Calculated properties

first TS of the aqueous Ge(OH)3-OGe(OH)3 + HF reaction (Ge-O bond breaking, cluster model of GeO2), 6 further explicit waters, etchant at 1 mol/L, associative path; at this point: Ge-F forms | B3LYP-D4/C-PCM | distance between the central Ge and the leaving O 1.771 angstrom | absolute value of the imaginary frequency 94 cm-1 | bond-forming Ge–F distance 2.516 angstrom | ∠(incoming group···central atom–leaving group) 81 deg